Calculated properties

Ti2V2GaS8 (Imm2, No. 44), (110) facet, 9.7 Å film by HISS => total magnetic moment per atom 0.38 μ_B/atom
Ba2TbNbO6 (I4/m, No. 87), (100) facet, 8.9 Å film by HSE06 hybrid DFT => total magnetic moment per atom 0.60 μ_B/atom
Ni3Cu (R-3m), (11-20) surface, 6.2 Å film by BEEF-vdW => total magnetic moment per atom 0.46 μ_B/atom
MnPt2Se6 (C2/m, No. 12), 2D sheet, 2 layers by HSE06 hybrid DFT => total magnetic moment per atom 0.33 μ_B/atom
YZnFeO6 (P312, No. 149) by r2SCAN meta-GGA (remark: doubtful) => total magnetic moment per atom 0.30 μ_B/atom
MnRh2Si (I4/mmm, No. 139) by r2SCAN meta-GGA => total magnetic moment per atom 1.16 μ_B/atom
Hg2CuTi-type Mn2CoGa, (110) facet, 6.0 Å film by r2SCAN meta-GGA => total magnetic moment per atom 2.18 μ_B/atom
FePd3Cu (Cmcm, No. 63), (100) facet, 5.8 Å film by HSE06 hybrid DFT (remark: doubtful: the cells may be in different spin or electronic states, so their differences needn't come from the stated change) => total magnetic moment per atom 0.85 μ_B/atom